Simulation summary

La6Ge2BiSe3 (C2/m) by r2SCAN+rVV10 => nearest neighbours (La–Ge) 3.04 Å, nearest neighbours (La–Se) 3.07 Å, nearest neighbours (La–Bi) 3.19 Å
PaPuO4 (I4_1/amd) by r2SCAN+U => nearest neighbours (Pa–O) 2.31 Å, nearest neighbours (Pu–O) 2.42 Å